amorphous indium-zinc oxide (1:3 In:Zn), O atom (bonded to 2 In and 2 Zn; 3.41 Å from the defect) at interstitial H (charge -1; as H on metal; nearest metals Zn at 1.7 Å, In at 1.9 Å, Zn at 2.6 Å, Zn at 2.8 Å and Zn at 3.2 Å) by LAK on r²SCAN geometries (remark: such values missed their lab check; a learned potential made the glass; usually not the lowest form at this charge) => oxygen-17 quadrupolar coupling C_Q 2.03 MHz
a-InGaZnO4, O atom (bonded to 2 In, 1 Ga and 1 Zn at 1.85 to 2.30 Å), sample 3, generated by quenching, no defect introduced by r²SCAN with semicore states (remark: such values missed their lab check; a learned potential made the glass) => oxygen-17 quadrupolar coupling C_Q -2.04 MHz
amorphous In2O3, O atom (bonded to 4 In at 2.15 to 2.35 Å) (the lower in coupling of 2 such), defect-free, quenched sample 1 by LAK on r²SCAN geometries (remark: such values missed their lab check; a learned potential made the glass) => oxygen-17 quadrupolar coupling C_Q 2.01 MHz
amorphous In-Ga-Zn-O (In:Ga:Zn = 4:2:3), O atom (bonded to 1 In, 1 Ga and 2 Zn; 3.26 Å from the defect) at interstitial H (charge +1; as a hydroxyl; nearest metals Ga at 2.4 Å, In at 2.7 Å, Ga at 2.8 Å, In at 2.8 Å and In at 2.8 Å) by r2SCAN (remark: such values missed their lab check; a learned potential made the glass) => oxygen-17 quadrupolar coupling C_Q -2.19 MHz, quadrupole asymmetry parameter η 0.56